According to r2SCAN+rVV10, Ca2SCl2 (R-3m, #166) has an atomic volume of 26 Å^3/atom.
At the r2SCAN level, Mg2In (Pnma, #62) shows an interband contribution to ε2 at 3 eV of 5.7 and an interband contribution to ε2 at 5 eV of 1.0.
According to r2SCAN, ThZrF8 (P2_1/c, #14) has an atomic volume of 14 Å^3/atom.
At the r2SCAN level, CaSiO3 (P2_1/m, #11) shows a valence-band separation Ev1 − Ev2 of 0.16 eV.
At the r2SCAN level, Ca5Pd2Sb (I4/mcm, #140) shows an interband contribution to ε2 at 0.5 eV of 48, an interband contribution to ε2 at 0.75 eV of 34, an interband contribution to ε2 at 1 eV of 21, an interband contribution to ε2 at 1.25 eV of 13, an interband contribution to ε2 at 1.5 eV of 13 and an interband contribution to ε2 at 2 eV of 9.4.
According to r2SCAN, Nb6VMo (I4/mmm, #139) has a principal EFG component Vzz at the V site of -0.02 ×10²¹ V/m², a principal EFG component Vzz at the Mo site of -1.47 ×10²¹ V/m², a Mo quadrupolar asymmetry parameter ηQ of 0.00, a magnitude of the Mo quadrupole coupling constant of 0.782 MHz and a highest Mo NQR frequency of 0.235 MHz.
According to r2SCAN+rVV10, Y3Se4 (C2/m, #12) has an interband contribution to ε2 at 3 eV of 2.1 and an interband contribution to ε2 at 5 eV of 6.8.
At the r2SCAN+rVV10 level, La7Bi3N2 (I4/mmm, #139) shows a La 5d orbital occupancy per atom of 2.0, a lanthanum 5d band centre (filled states only, Fermi level at zero) of -2.20 eV, a La 4f orbital occupancy per atom of 0.2, a lanthanum 4f band centre (filled states only, Fermi level at zero) of -2.00 eV, a Bi 6s orbital occupancy per atom of 1.6 and a bismuth 6s band centre (filled states only, Fermi level at zero) of -11.08 eV.